| formula | symmetry | case | functional | mean NN distance [Å] | slab thickness d between the centres of the outermost atoms [Å] | shortest interatomic distance [Å] |
|---|---|---|---|---|---|---|
| Al₂N₅Sc₃ | C2/m, monoclinic | (100) facet, t_film = 4.4 Å | DFT (PBEsol) | 1.947 | 3.200 | 1.830 |
| GaIn₃N₄ | R3m, rhombohedral | (11-20) facet, t_film = 8.6 Å | DFT (PBEsol) | 2.033 | 7.224 | 1.850 |
| InGa2Al2As5 | R3m | (11-20) surface, 4.1 Å film | DFT (PBE) | 2.448 | 2.918 | 2.414 |
| NbSe₄V | Cmmm, orthorhombic | (100) facet, t_film = 13.0 Å | DFT (PBEsol) | 2.449 | 12.23 | 2.381 |